DFT results

bare Mo(110), Br atom (bonded to 3 Mo of the surface) of adsorbed atomic Br, coverage 0.89 per nm²
functional: r2SCAN+rVV10
shortest Br(adsorbate)–Mo(surface) bond length: 2.65 Å
max. Br-Mo bond length (adsorbate-substrate): 2.70 Å
Δz above the uppermost heavy atom of the adsorbate-free surface: 2.1 Å